First-principles data

Formula, Symmetry, System, Method, Isotropic ¹⁴N hyperfine coupling a [MHz], Axial ¹⁴N hyperfine coupling b (A∥ = a + 2b) [MHz], Quadrupole coupling eQVzz/h of ¹⁴N [MHz], Net spin on the atom (in its Voronoi cell) [electrons]
wurtzite AlN, P63mc, "B on Al's site next to interstitial N, charge +2, spin 1/2, about Cs symmetry, nucleus: N with 1 N at 1.40 Å and 3 Al at 1.90 to 2.09 Å, 1.4 Å from the atom with the most spin", DD-PBE0 on HSE06 geometries, 1.75, 8.09, 5.28, 0.140